Computed values

With PBEsol, we obtain for a neutral Mn interstitial in Mg14MnBi (P-6m2) (32-atom cell) a near-Fermi-level density of states (DOS, window half-width ≈ 0.4 eV) of 0.506 states/eV per atom and a largest single-site spin moment (m_max) of 3.721 μ_B.

Calculations on Zr replacing Sc (ZrSc) in hexagonal scandium selenide Sc2Se (P63/mmc) (1-in-16 replacement) with r2SCAN yield a near-Fermi-level density of states (DOS, window half-width ≈ 0.4 eV) of 1.213 states/eV per atom.